{"formula": "AcTeBr", "sg": "Pnma", "xc": "r2SCAN+D4", "energy of decomposition with release of solid Br [eV per Br atom]": 2.94, "first-step mass loss due to Br release [%]": 18.4}
{"formula": "barium germanate", "sg": "Cmcm, #63", "xc": "HSE06", "ΔEf [eV/atom]": -2.29}
{"formula": "intermetallic Li₆Pt₂Sn", "sg": "P6/mmm, #191", "xc": "r²SCAN", "volume [Å³ per atom]": 14.6}
{"formula": "Cs2Nb3Tc3S6", "sg": "Pm", "xc": "PBEsol, fully quasi-harmonic", "mean linear thermal expansion coefficient at 300 K (full QHA, PBEsol) [×10⁻⁶ K⁻¹]": 28.5}
{"formula": "Sr₂PaP₂ (strontium protactinium phosphide)", "sg": "R3̄m, #166", "xc": "PBE", "net spin moment [μB per atom]": 0.00}
{"formula": "cubic cobalt(II) oxide", "sg": "Fm3̄m, #225", "xc": "r2SCAN+U+rVV10", "theoretical density [g/cc]": 6.50, "decomposition energy ΔEd (compound minus competing phases) [meV atom⁻¹]": -85, "experiment": "density = 6.44 g/cm³ (single crystal, 298 K)"}
{"formula": "AgMnTe₂ (silver manganese telluride)", "sg": "I4̄2d, #122", "xc": "r²SCAN", "theoretical density [g/cc]": 5.63, "decomposition energy ΔEd (compound minus competing phases) [meV atom⁻¹]": 61, "crystal binding energy relative to isolated atoms [eV/atom]": 2.93, "DOS at EF [per eV per atom]": 0.43}
{"formula": "yttrium oxyiodide", "sg": "P4/nmm, #129", "xc": "r2SCAN+D3", "net spin moment [μB per atom]": 0.00}